Simulation summary

Q: What does r2SCAN+rVV10 give for PtO2 (Cmmm, No. 65) (NM calculation)?
A: The volumetric mass density is 10.05 g/cm³, the E_coh per atom is 4.41 eV/atom and the N(EF) is 0.586 per eV per atom.
Measurements on PtO2 (P-3m1) find a density of 10.2 g/cm³.

Task: estimate the DFT-r2SCAN result for Ba2Ag(PO4)2 (C2/m, No. 12).
Answer: volumetric mass density 4.38 g/cm³, formation energy with respect to competing phases -6 meV per atom and E_coh per atom 5.39 eV/atom

Task: estimate the DFT-r2SCAN result for V2SF2 (R3m, No. 160).
Answer: volumetric mass density 4.17 g/cm³, formation energy with respect to competing phases 172 meV per atom and E_coh per atom 4.99 eV/atom

Q: What does r2SCAN+U give for KNi2F7 (Imma, No. 74)?
A: The volumetric mass density is 3.60 g/cm³ and the formation energy with respect to competing phases is 36 meV per atom.

Task: estimate the DFT-r2SCAN result for LiFeS2 (Cm, No. 8).
Answer: volumetric mass density 2.64 g/cm³, formation energy with respect to competing phases 37 meV per atom and E_coh per atom 3.95 eV/atom

Q: What does DFT-r2SCAN give for KNa2NbO4 (Pc)?
A: The volumetric mass density is 2.86 g/cm³, the formation energy with respect to competing phases is 44 meV per atom and the E_coh per atom is 4.97 eV/atom.

Q: What does DFT-r2SCAN give for Ni3Fe2Te2O12 (P1)?
A: The volumetric mass density is 5.95 g/cm³ and the E_coh per atom is 4.48 eV/atom.

Task: estimate the DFT-PBE result for YCoC (P42/mmc).
Answer: volumetric mass density 5.82 g/cm³, formation energy with respect to competing phases -34 meV per atom, E_coh per atom 6.03 eV/atom and N(EF) 0.56 per eV per atom